Computed values

interstitial H2 in amorphous Ga-Zn-O (Ga:Zn = 1:2) (mean over sites beside voids, Fermi level at the conduction band minimum, against H2 gas) was studied in DD-PBE0 (remark: a learned potential made the glass; not checked against measurements), where its E_form (molecular H2, charge 0) equals 0.06 eV.
Within r²SCAN, a Zn atom (bonded to 4 O; to 5 O without the defect; 2.47 Å from the defect) at an O vacancy (charge 0; the missing O was bonded to 1 In, 2 Ga and 1 Zn; nearest metals Ga at 1.6 Å, In at 1.7 Å, Ga at 2.1 Å, Zn at 2.5 Å and Zn at 3.6 Å) in amorphous In-Ga-Zn oxide (In:Ga:Zn = 1:2:1) (remark: such values missed their lab check; a learned potential made the glass) is found to have a C_Q (e²qQ/h) of ⁶⁷Zn of 25.1 MHz and an electric field gradient asymmetry parameter of 0.41.